Calculated properties

thenardite-type Ag2SO4 (010) surface, 5.7 Å film | LDA | electron affinity χ 5.13 eV
Co4CrTi in F-43m, no. 216, W_Ti, 1 in 4 | PBE | density of electronic states g(E) within roughly 0.4 eV on either side of the Fermi level 1.507 states/eV per atom | spin polarization near EF -11.47 % | total spin magnetic moment of the cell 25.12 μ_B | maximum local spin moment 2.488 μ_B
Be6TeSe5 in Cm | LDA (remark: doubtful) | electron effective mass m* 0.34 m_e
Ga5N2PSbAs in Cm, no. 8 | LAK (remark: doubtful) | density of electronic states g(E) within roughly 0.4 eV on either side of the Fermi level 0.079 states/eV per atom
TiGeSi in F222, Al substituting for Ge, 1 in 12 | PBE | unit-cell parameter a 4.931 Å | lattice parameter b 8.459 Å | lattice constant c 8.722 Å | mean dopant–neighbour distance over the 10 closest atoms 2.739 Å | relative variation of the volume per atom 0.086 %
Ag4SrBaO4 in I-4m2, no. 119 | PBE+D3(BJ) (remark: doubtful: it includes the strain energy of another functional's geometry) | formation energy referenced to the I41/amd phases of BaAg2O2 and SrAg2O2 6.414 meV/atom
GaAlIn6P2Sb6 in Imm2, no. 44 | PBEsol | formation energy referenced to the Amm2 phases of In3GaPSb3 and In3AlPSb3 0.259 meV/atom
AlLuO3 (11-20) surface in R3c, no. 161, 5.2 Å film | MACE-MPA-0 (machine-learned potential) | surface energy γ 1.20 J m⁻²